Computed values

We ran r²SCAN+D3(BJ)+SOC on ordered TiS₀.₅Se₁.₅ [No. 156] (remark: doubtful: it includes the strain energy of another functional's geometry) and found that its ΔHf is -1.36 eV atom⁻¹. We ran GFN1-xTB (tight binding) on In₅Al₃P₇As [No. 8] ((001) plane strained biaxially by -3%) and found that its volume per atom is 23.8 Å³/atom. When Cd2MgBr6 [P-3m1] is calculated with PBE, the crystal density is 4.310 g/cm³, the mean distance to the closest neighbouring atom is 2.499 angstrom, the unit cell dimension a is 5.858 angstrom, the unit cell dimension c is 9.446 angstrom and the Cd-site bond length averaged over the 8 nearest neighbours is 3.220 angstrom. We ran PET-OMat-S (machine-learned potential) on TaV₃O₈ [No. 65] ((100) plane strained biaxially by -0.8%) and found that its volume per atom is 10.8 Å³/atom. When nickel metavanadate [No. 12] is calculated with PBEsol (remark: doubtful), the electron band mass is 5.23 m_e. When BP [F-43m] (on the lattice of BAs) is calculated with r²SCAN+rVV10, the mh* (harmonic average over directions) is 0.262 m_e. When ordered Hf₀.₅Ti₀.₅C [No. 123] is calculated with PET-OMat-S (machine-learned potential), the GH is 159.8 GPa, the Hill Young's modulus EH is 390.2 GPa, the elastic constant C11 is 444.5 GPa, the elastic constant C12 is 145.4 GPa, the elastic constant C13 is 110.0 GPa and the elastic constant C33 is 478.5 GPa. We ran revPBE on a sheet of SnSe (+4.5% biaxial strain in its plane) and found that its electron affinity χ is 3.42 eV.